Simulation summary

germanium-IV, pressurized to 2.5 GPa by PET-MAD-S 1.6 (machine-learned potential) => enthalpy relative to the R-3 phase -16.32 meV per atom
triclinic Ba2LaO6Ru in P-1, No. 2, pressurized to 5 GPa by RPBE (remark: doubtful: it includes the strain energy of another functional's geometry) => enthalpy relative to the R-3 phase 0.020 meV per atom